r2SCAN with HSE06 band edges predicts that a magnesium atom occupying a sodium lattice site (Mg_Na) in orthorhombic CsNaTiO3 [Cmcm] (in the growth that favours it most) (remark: further charges may be stable) has a formation energy with Fermi level in mid gap of -0.37 eV.